TiSrSb₂ (112̄0) surface (R3̄m), slab thickness = 8.2 Å
functional: HSEsol
computed band gap: 0.45 eV

ZnCdMgO₃ (C2/m), substitutional silver impurity at the magnesium site, 1 out of 6
functional: PET-OMat-S (machine-learned potential)
substitution energy: 5.46 eV

PtFe₈ (100) surface (I4/mmm), slab thickness = 17.1 Å
functional: HISS
magnetic moment: 2.67 μB/atom

NiAsO₄ (100) surface (I4₁md), slab thickness = 9.3 Å
functional: GAM
magnetic moment: 0.16 μB/atom

Ag₂SrLi₂P₂ (101̄1) surface (R3̄m), slab thickness = 11.0 Å
functional: MS-B86bl
electron affinity: 2.86 eV

IrRuLaB₂ (I4̄m2), substitutional manganese impurity at the ruthenium site, 20% Mn doping
functional: HSE06
density of states within about 0.4 eV of the Fermi level: 0.286 states/eV per atom

Al₂Pt₂Ba (100) surface (P4/nmm), slab thickness = 4.4 Å
functional: PBEsol+SOC
remark: doubtful: it includes the strain energy of another functional's geometry
surface energy: 0.93 J/m2

ordered ScSe₀.₇₅S₀.₂₅ (Cmmm), substitutional chlorine impurity at the selenium site (site 2 of 2), 1 out of 12
functional: r2SCAN
density of states within about 0.4 eV of the Fermi level: 0.508 states/eV per atom

Zn3S2Te (P63mc)
functional: HSE06
volume: 22.8 Å³/atom

CaZnIn (P-62m), (10-10) surface, 6.3 Å film
functional: HSE06
work function: 2.87 eV

Co2PtNi2 (C2/m)
functional: PBEsol+DMFT
largest lasting moment of a d shell in the paramagnet: 1.103 μB
largest instantaneous moment of a d shell: 1.720 μB
mass enhancement of the quasiparticles: 2.491

Sr2Ca2SbBiO (I4mm)
functional: HSE06
computed band gap: 1.41 eV

Ag₅Au₇ (C2/m), substitutional indium impurity at the silver site (next to 5 Ag and 7 Au), 1 out of 15
functional: r2SCAN
substitution energy: -0.33 eV

rhombohedral double perovskite TaBiBa₂O₆, substitutional lithium impurity at the bismuth site, 1 out of 4
functional: r2SCAN
remark: doubtful: the moment doesn't fit the electron count, so bands are partly filled on this k-mesh
net spin moment of the cell: 1 μB
largest spin moment on one atom: 0.059 μB

Al₂NP (010) surface (Cm), slab thickness = 8.7 Å
functional: HISS
computed smallest direct gap: 2.379 eV

Sn₂LiNaBr₆ (R3), neutral bromine vacancy (site 2 of 2), simulation box of 30 atoms
functional: PBEsol
net spin moment of the cell: 1 μB
largest spin moment on one atom: 0.245 μB